When vacancy-ordered double perovskite Rb2PdCl6 in Fm-3m is calculated with r2SCAN+rVV10, the formation energy is -1.50 eV atom⁻¹. We ran r2SCAN on PtCuBe₃Zn in #160 and found that its formation energy is -0.35 eV atom⁻¹.